Computed values

Within DFT (r2SCAN), CmPtAl in Pnma is found to have a formation energy per atom of -1.12 eV/atom.

Within DFT-PBE, MgRu2Si2 in I4/mmm is found to have a formation energy per atom of -0.51 eV/atom.